Computed values

| Formula | Space group | Method | Magnetic moment per atom [Bohr magnetons per atom] |
|---|---|---|---|
| ZnCoSe$_{2}$ | P$\bar{4}$m2, no. 115 | DFT-r2SCAN | 0.00 |
| Hf$_{4}$GaC$_{2}$ | Cmcm, no. 63 | DFT-r2SCAN | 0.00 |
| Cd$_{2}$Sn$_{2}$As$_{3}$P | C2, no. 5 | r²SCAN+rVV10 | 0.00 |
| Mg$_{2}$InH$_{2}$ | I4/mmm, no. 139 | DFT-PBEsol | 0.00 |
| Rb$_{3}$TlO$_{3}$ | C2/m, no. 12 | DFT-r2SCAN | 0.00 |
| Y4Al2O9 | P21/c | DFT-r2SCAN | 0.00 |
| Ba2HfTiO6 | Fm-3m | DFT-HSE06 | 0.00 |
| LiZn$_{2}$AlS$_{4}$ | I$\bar{4}$, no. 82 | r²SCANh | 0.00 |
| SrLaGd2Cu2TaO10 | P-1 | r²SCAN+U | 0.00 |
| MoRe3Os4 | Pmm2 | DFT-r2SCAN | 0.00 |
| HfNbB$_{4}$ | P6/mmm, no. 191 | DFT-r2SCAN | 0.00 |
| YNiAlSi | Cmcm, no. 63 | DFT-r2SCAN | 0.00 |
| Sc$_{2}$Mg$_{5}$N | R$\bar{3}$m, no. 166 | DFT-r2SCAN | 0.00 |
| Sc2WO6 | P42/mnm | DFT-HSE06 | 0.00 |
| ZrPtSn | F$\bar{4}$3m, no. 216 | DFT-PBEsol | 0.00 |
| K2Pd2Ge | Immm | DFT-r2SCAN | 0.00 |
| PdIBr | P4$_{2}$/n, no. 86 | DFT-r2SCAN | 0.00 |
| MgZr$_{2}$N$_{3}$ | C2/m, no. 12 | DFT-r2SCAN | 0.00 |
| CaLaY$_{2}$Te$_{4}$ | P4/mmm, no. 123 | DFT-PBEsol | 0.00 |
| Co$_{3}$Mn$_{10}$N$_{13}$ | C2/m, no. 12 | DFT-r2SCAN | 0.00 |
| NH$_{4}$In$_{4}$IBr$_{4}$ | Cm, no. 8 | r²SCAN+rVV10 | 0.00 |
| CsRb$_{4}$Li$_{4}$Mg$_{6}$H$_{7}$F$_{14}$ | Cmmm, no. 65 | r²SCAN+rVV10 | 0.00 |
| Ca3Rh | C2/m | vdW-DF-cx | 0.00 |
| Mg$_{2}$NiAl$_{3}$ | P6$_{3}$/mmc, no. 194 | DFT-PBEsol | 0.00 |